DFT results

ordered Mg0.5Zn0.5S (space group Pna21), wavelength: 1064
functional: at 1064 nm, r2SCAN carried to HSE06's gap by Miller's rule
largest phase-matched effective d at 1064 nm: 0.00 pm/V
phase-matched d²/n³ at 1064 nm: 0.00 pm²/V²
powder's d at 1064 nm: 1.91 pm/V
largest d for like polarisations at 1064 nm: 3.48 pm/V